First-principles data

Calculations on Pt4Al (I4/m) with DFT (LDA) yield a cell volume per atom of 15 Å3/atom.

With SCAN+rVV10, we obtain for Au2SiTe3 (Cmc21) an E_f of 0.0 eV/atom.

Calculations on Ba2AgAuSb2 (Pc) (+0.5% [100] uniaxial strain) with DFT-r2SCAN yield a total energy per atom referenced to zero strain of 0.132 meV per atom and a uniaxial tensile stress (negative in compression) of 0.267 GPa.

Calculations on CuInSb (P4/nmm) with DFT-PBEsol yield a density of states within about 0.2 eV of the Fermi energy of 0.405 states/eV per atom, a shear modulus (VRH average) of 16.80 GPa, an aggregate Young's modulus Y (VRH) of 46.84 GPa, a stiffness matrix element C11 of 95.03 GPa, a stiffness matrix element C12 of 80.24 GPa and a stiffness matrix element C13 of 48.32 GPa.

With MACE-MPA-0 (machine-learned potential), we obtain for LaY3Fe4C4 (I4mm) a lowest optical phonon frequency at Γ (imaginary shown as negative) of 69.50 1/cm.

Calculations on CsKRb2Mg4Sb4 (I4mm) with RS-DDH yield a calculated band gap of 1.8 eV.

Calculations on Y2Cu3Al (Cm) with MACE-MPA-0 (machine-learned potential) yield an E_f of -0.3 eV/atom.

With DFT-r2SCAN, we obtain for MgLu3O (Pm-3m) a lowest optical phonon frequency at Γ (imaginary shown as negative) of 101.6 1/cm.